crystal; space group; functional; result
Y₄InGa₁₂; Im-3m; r2SCAN; "average net Bader charge per Y atom 1.60 e; average net Bader charge per In atom -0.01 e; average net Bader charge per Ga atom -0.53 e"
MgCo₂IrC; P4/mmm; r2SCAN; "average net Bader charge per Mg atom 1.62 e; average net Bader charge per Co atom 0.15 e; average net Bader charge per Ir atom -0.79 e; average net Bader charge per C atom -1.13 e"
La₃Rh₇P₄; C2/m; r2SCAN; "average net Bader charge per La atom 1.53 e; average net Bader charge per Rh atom -0.36 e; average net Bader charge per P atom -0.51 e"
PtZn₂; Pnma; r2SCAN; "average net Bader charge per Pt atom -0.96 e; average net Bader charge per Zn atom 0.48 e"